Computed values

crystal, space group, system, theory, remark, result
polar Pca2_1 Hf0.5Zr0.5O2(001) slab between two RuAl(110) electrodes held at the same potential, -, "8 cation planes thick, ordered alloy, CsCl-type RuAl strained to fit the film, abrupt single-domain model, polarization counted from cubic fluorite, with 1/2 O removed for each outermost cation at its top interface, polarized toward the top interface, planes counted from the interface that the polarization points away from", r²SCAN+rVV10, not checked against measurements, electronic density of states D(EF) in cation layer 1 0.077 per eV per cation; electronic density of states D(EF) in cation layer 2 0.0037 per eV per cation; electronic density of states D(EF) in cation layer 3 0.00030 per eV per cation; electronic density of states D(EF) in cation layer 4 2.5e-05 per eV per cation; electronic density of states D(EF) in cation layer 5 5.9e-05 per eV per cation; electronic density of states D(EF) in cation layer 6 0.00092 per eV per cation
hydroxylated (0001) face of La2O3 in the hexagonal phase with an areal density of 10.0 OH per nm², -, "band of the O-H stretch of hydrogen-bonded OH bonded to Hf and two La (one mode per cell) at the reacting site after the step O-HfCl3* + H2O → O-HfCl2(OH)* + HCl (earlier: HfCl4 binds at O-H and loses Cl as HCl), 1.2 nm² cell", DFT (PBEsol), such values missed their lab check in r2SCAN+rVV10; one of several forms of this termination; the product may have lower forms, harmonic frequency ω 2971 1/cm
the reaction N2H4* → 2 NH2* on Ru(10-15) precovered with 2.4 Me-amd per nm², -, "1.69 nm² cell, Me-amd: N,N'-dimethylacetamidinate", harmonic transition-state theory on r²SCAN+rVV10//rev-vdW-DF2, the same calculation in rev-vdW-DF2 missed its lab check on clean surfaces' barriers, log10 of the rate constant of the forward reaction in s⁻¹ at 200 °C 9.3; log10 of the rate constant of the forward reaction in s⁻¹ at 300 °C 10.0; log10 of the rate constant of the forward reaction in s⁻¹ at 400 °C 10.5; log10 of the reverse reaction rate per site in s⁻¹ at unit coverages and 300 °C -11.3
O vacancy with added F near the amorphous HfO2/amorphous SiO2 interface, -, 2.0 Å into the amorphous HfO2 from interface 1, r2SCAN meta-GGA, one site in one model; a nearby site is lower; a lower state of another sort isn't counted; not checked against measurements, "binding energy of F relative to a free F atom (positive if bound), charge state +1 before and after binding 7.37 eV"
Mg-substituted wurtzite BeO (16.7% cation-site substitution), -, "stress-free, one quasi-random Be40Mg8O48 cell, uniform polarization reversal through the layered hexagonal structure", HSE06 on r²SCAN+rVV10 geometries, not checked against measurements, polarization reversal barrier 236.8 meV per formula unit
"Ge(100)-p(2×2) + 7.8 Cl/nm², adsorbed on the bare buckled-dimer surface", -, "removal of one surface atom as GeCl3(g), 1.28 nm² cell", r²SCAN+rVV10, "not checked against measurements; a rebuilt layer, which a real surface needn't reach; an upper bound", "E_rem, lowest value among the sites found, any ligands sourced from the surface 2.52 eV"
diamond cubic elemental silicon, Fd-3m, "Ge_Si–Se_Si center, charge +1, spin 1/2, about C3v symmetry, nucleus: Si with 4 Si at 2.36 Å, 8.13 Å from the atom with the most spin, mean of 6 alike", HSE06 hybrid DFT, probably depends on the cell's size; the isotropic part lacks core polarization, ²⁹Si HFC Axx (principal value of smallest magnitude) -12.1 MHz; intermediate-magnitude principal value of the ²⁹Si hyperfine tensor -12.1 MHz; ²⁹Si principal hyperfine coupling constant of largest magnitude -13.1 MHz
monoclinic zirconium oxide, P21/c, "C_O–Mg_Zr center, charge 0, spin 1, on the O site with 3 Zr at a mean 2.09 Å, about C1 symmetry, nucleus: Zr with 6 O at 2.11 to 2.20 Å and 1 C at 2.36 Å, 2.36 Å from the atom with the most spin", HSE06 hybrid DFT, the isotropic part lacks core polarization, Zr-91 spin-dipolar hyperfine constant A_dip (A∥ = A_iso + 2A_dip) -5.40 MHz
W at the Ir(111)/TaN(0001) coincidence interface with N-terminated WC-type TaN, -, "one solute atom per 1.02 nm², matched at 16:13 surface cells, rotated by 13.9°, TaN strained by 2.7% and 2.7%", r2SCAN meta-GGA, "not checked against measurements; an idealized interface, with no sites tried inside the TaN; the fracture surfaces are metastable", "ΔE_seg (free surface) for a solute moving from a bulk Ir substitutional site onto the TaN fracture surface, negative if bound 1.09 eV"
wurtzite gallium(III) nitride, P63mc, "Ca_Ga–Ge_Ga center, charge +1, spin 1/2, about C1 symmetry, nucleus: N with 3 Ga at 1.96 to 1.98 Å and 1 Ca at 2.25 Å, with the most spin", HSE06 hybrid DFT, -, smallest-magnitude principal value of the ¹⁴N hyperfine tensor -7.51 MHz; principal component of A(¹⁴N) with the second-largest magnitude -7.55 MHz; ¹⁴N HFC tensor principal value of greatest magnitude 101 MHz; core polarisation term of the ¹⁴N isotropic HFCC -36.8 MHz
"OH-terminated 4H-SiC(0001), one OH per outermost Si atom", -, "ordered monolayer of the aminosilane C10H16F9NSi (O-H* + R-SiMe2(NMe2) → O-SiMe2R* + HNMe2, R = 1H,1H,2H,2H-perfluorohexyl), 3.05 molecules per nm², 1 per cell", optB88-vdW on rev-vdW-DF2 geometries, "this kind of calculation missed its lab check; on the hexagonally stacked one of this polytype's two terraces; such changes were mostly too negative; the uncoated slab has two close forms, which differ in work function", "work function change upon coating (vacuum level shift, no band bending) 1.37 eV"
Si(001) with an overlayer of HfO2, -, O atom (bonded to 3 Hf at 2.04 to 2.11 Å; 2.5 Å from the defect's centre; 3.8 Å into the amorphous HfO2 from the interface) at an O vacancy (charge +1; spin moment 1 μB; 3.2 Å into the amorphous HfO2 from the interface) in a stack, HSE06 ΔSCF, atoms' shifts narrowly missed their lab check; one small model of the interface; the mean of any spin-split line, defect-induced shift in the O 1s binding energy of the same atom 0.39 eV
reaction Al(N(CH3)2)3* → Al(N(CH3)2)2* + N(CH3)2* on Al-terminated θ-CuAl2(001) precovered with 2.2 Me-amd per nm², -, "1.83 nm² cell, Me-amd: N,N'-dimethylacetamidinate", harmonic transition-state theory on optB88-vdW//rev-vdW-DF2, "the same calculation in rev-vdW-DF2 missed its lab check on clean surfaces' barriers; the layer has a lower arrangement that the search missed; the layer rearranges into a higher form than its reference, and a lower one may exist; any barrier to entering the layer is left out; may be too fast, as any rise to the separated fragments isn't counted", "log10 γ (reaction probability per gas-phase collision with the surface, no blocking by the layer, 300 °C) 0.0"
diamond (carbon), -, "Be_C, charge +1, spin 3/2, about Td symmetry, nucleus: Be with 4 C at 1.69 to 1.70 Å, part of the defect and with the most spin", DD-PBE0 on HSE06 geometries, -, A_iso(⁹Be) 2.28 MHz; dipolar hyperfine coupling constant T of ⁹Be (A∥ = a_iso + 2T) 0.00 MHz; ⁹Be nuclear quadrupolar coupling constant CQ 0.00 MHz; net spin within the atom's Voronoi cell 0.311 electrons
homogeneous gas reaction in which ReF6 and BCl3 swap ligands to yield ReClF5 and BCl2F, -, -, ωB97M-V//ωB97X-D3(BJ), not checked against measurements; strong spin-orbit coupling is left out, "relative enthalpy of the transition state at 298 K, doublet path, step 2/2, versus separated reactants 49.1 kJ mol⁻¹"
V, Im-3m, "in tension along [100], other stresses relaxed", r2SCAN meta-GGA, past the first instability in r2SCAN, σ_true at 20% tensile strain 17.1 GPa
the aqueous cleavage of the Si-N bond of Si(SiH3)(NH2)2-NHSiH3 (a cluster model of silicon-rich nitride) by water (helped by H3PO4), -, "3 further explicit waters, etchant at 1 mol/L, associative path", LC-ωPBE-D3(BJ)/SMD//B3LYP-D4, "this method missed its lab check; the change with temperature is unreliable; probably overstates the barrier, as another protonated group would leave first; another of the molecules may react from a side branch more easily; ωB97M-V's Si-N barriers are far below those from measured etch rates", log10(k_Eyring/s⁻¹) per bond at 80 °C with 1 mol/L etchant 6.7; log10(k_Eyring/s⁻¹) per bond at 160 °C with 1 mol/L etchant 6.9
Nb2O5 (amorphous), -, "reaction Nb-O + NH3 → Nb-NH2 + H-O of one molecule with one Nb-O bond, at one 2.05 Å bond picked as typical, with the attacked Nb bonded to 7 O, and the leaving O to 2 Nb at an angle of 110° to the bond, in the product", r²SCAN+rVV10, a learned potential made the glass; other bonds change too; the attacked bond doesn't fully break, distance between the attacked Nb and the leaving O 2.17 Å; Nb···N separation of the attacked centre and the guest molecule's N 2.19 Å; separation between the incoming molecule's N and the transferred H 3.72 Å; distance between the leaving O and the transferred H 0.97 Å
"elementary step *SiH4 → *SiH3 + *H on the Si/Ti-terminated (131) facet of TiSi2 (C54 structure, a < b < c)", -, -, rev-vdW-DF2, -, "stretched Si-H bond length in the TS geometry (bond breaking) 2.00 Å; imaginary frequency of the transition state (magnitude, rigid slab) 585 1/cm; net Bader charge of the adsorbate at the transition state -0.70 e; E_ZPE(TS) − E_ZPE(IS) -0.07 eV"
reaction chd* → cyclo[CH2CHCHCHCHCH]* + H* on Mo(110) precovered with 2.3 acac per nm², -, "1.75 nm² cell, acac: acetylacetonate, chd: 1,3-cyclohexadiene", optB88-vdW//rev-vdW-DF2, the same calculation in rev-vdW-DF2 missed its lab check on clean surfaces' barriers; the layer has a lower arrangement that the search missed; any barrier to entering the layer is left out, transition-state energy referenced to the vapor-phase reactant -1.02 eV
zirconium-doped P6₃mc GaN with 1.39% substitution on the gallium sublattice (6.1×10²⁰ dopant atoms/cm³), -, "periodic array of neutral dopants, at the undoped r2SCAN lattice, no spin-orbit coupling", TASK on r²SCAN geometries, the same calculation in HSE06 missed its lab check, "free-carrier optical mass for light polarised along c (rigid-band host, equal electron concentration) 0.333 m_0; conductivity effective mass perpendicular to c (pristine host, rigid-band model, same electron density) 0.379 m_0"
adsorbate-free Ta(110) surface, -, "ordered monolayer of the amine C6H7N (R-NH2 → RNH2*, R = phenyl), 3.72 molecules per nm², 2 per cell", optB88-vdW on rev-vdW-DF2 geometries, "not checked against measurements; a ring has leant over, and binds through its carbons", reaction energy per molecule relative to the uncoated surface and gas-phase molecules (negative = favorable) -1.63 eV
surface-chlorinated monoclinic HfO2(-111) (Cl coverage: 9.2 atoms/nm²), -, "ligand transfer Cl* + CF3COOH → CF3COO* + HCl, which hands CF3COO to a top Hf atom (originally bonded to 4 O and 3 Cl), 1.31 nm² cell", ωB97M-V//r²SCAN+rVV10, not checked against measurements; includes the strain of a crowded layer, "adsorption energy before reaction (negative if bound) -0.54 eV; ΔE_rxn (separated reactants → separated products, lowest-energy surface configuration found) -0.52 eV"
pentatitanium trisilicide, P63/mcm, Mn5Si3-type structure, r2SCAN meta-GGA, -, net Bader charge of Ti on the site with 5 Si and 4 Ti nearest neighbors 1.12 e; net Bader charge of Si on the site with 9 Ti and 2 Si nearest neighbors -1.84 e; QB of Ti (8 Ti + 6 Si neighbours) 1.08 e